| Formula | Space group | Case | Theory | Remark | Substitution energy [eV] |
|---|---|---|---|---|---|
| monoclinic Ge3SiC | No. 12 | P(C) defect, substituted fraction x = 1/6 | DFT (r2SCAN) | - | -1.85 |
| hexagonal PtSn | - | Si(Pt) defect, substituted fraction x = 1/16 | vdW-DF2 | doubtful: it includes the strain energy of another functional's geometry | 1.87 |